When SrScPd2Al (I-4m2) is calculated with r2SCAN meta-GGA, the elastic tensor component C11 is 97.4 GPa, the elastic tensor component C12 is 65.8 GPa, the elastic tensor component C13 is 58.7 GPa, the elastic tensor component C33 is 107 GPa, the elastic tensor component C44 is 20.0 GPa and the elastic tensor component C66 is 36.6 GPa.
We ran r2SCAN meta-GGA on BaLaCo4As4 (P4/mmm, #123) and found that its formation energy is -0.69 eV/atom.
When Ba3As2P (P-62m, #189) is calculated with r2SCAN+rVV10, the ∂Eg/∂p is 14.6 meV/GPa, the calculated bandgap volume deformation potential αV is -0.57 eV, the calculated direct band gap deformation potential ∂Eg,dir/∂ln V is 0.64 eV and the bulk modulus B is 39.2 GPa.
We ran HSE06 hybrid DFT on Ba3SrMg4F16 (Cm) and found that its calculated Eg is 9.12 eV.
When Ag2AuPSe4 (I-4, #82) is calculated with HSE06 hybrid DFT, the calculated Eg is 0.84 eV.
When Mg5Cu2Ga5 (C2/m, #12) is calculated with r2SCAN meta-GGA, the plasma energy is 6.40 eV, the rms electron group velocity at EF is 9.59 ×10⁵ m/s, the resistivity–mean free path product (ρλ) is 12.2 ×10⁻¹⁶ Ω m², the minimum plasma energy ħω_p is 5.71 eV, the maximum plasma frequency is 7.12 eV and the best-axis ρλ is 10.3 ×10⁻¹⁶ Ω m².
We ran r2SCAN meta-GGA on TaNb3Mo4 (Pmmm, #47) and found that its shear modulus μ is 78.7 GPa, its elastic modulus is 212 GPa, its Poisson ratio is 0.35, its density is 10.5 g cm⁻³, its bulk modulus B is 231 GPa and its universal elastic anisotropy index is 0.71.
We ran r2SCAN meta-GGA on Sr2ScPt3As4 (P-4m2, #115) and found that its L* (CIELAB colour) is 68, its a* (CIELAB colour) is -2, its b* is 0.00 and its CIELAB chroma C* is 2.